1. amorphous InGaZnO4 of low density (4.75 g/cm³), O atom (bonded to 1 In and 2 Ga; 3.51 Å from the defect) at an O vacancy holding one H (charge +1; as H on metal; the missing O was bonded to 3 In; nearest metals In at 1.9 Å, In at 2.1 Å, In at 2.1 Å, Zn at 3.2 Å and Zn at 3.4 Å): r2SCAN (remark: such values missed their lab check; a learned potential made the glass) ¹⁷O QCC (C_Q) 5.26 MHz, ηQ 0.29
2. bare Ir(111), C atom (bonded to 3 H and N; one of 8 alike) of intact adsorbed Sn(NMe2)4, coverage 0.98 per nm²: r2SCAN on r2SCAN+rVV10 geometries (remark: partly dissociated, with a bond stretched by over 18%; at best metastable, as a reacted form is lower; a charge-transfer final state, so the main line may lie higher) Bader atomic charge q(C) in the core-hole final state, hole charge counted -0.74 e, adsorbate Bader electron gain in the core-hole state (overstates charge transfer) 0.66
3. aqueous conversion of HSO3⁻ (singlet, protonated at O) to HSO3⁻ (singlet, protonated at S), ligand, in any protonation state: sulfite: PBE0-D3(BJ)/SMD//B3LYP-D4 with no outer waters (remark: not checked against measurements) standard Gibbs free energy change at 25 °C -12.4 kJ/mol
4. clean AlN(11-20), neutral In atom on Al's site, 1.07 nm² cell: r2SCAN+rVV10 (remark: its k-points omit Γ, so the gap may be too wide) highest occupied level of the slab (with In in the top atomic layer, relative to vacuum) -5.93 eV, lowest unoccupied level of the slab (with In in the top atomic layer, relative to vacuum) -3.05 eV, highest occupied level of the slab (with In in the second atomic layer, relative to vacuum) -6.11 eV, lowest unoccupied level of the slab (with In in the second atomic layer, relative to vacuum) -2.25 eV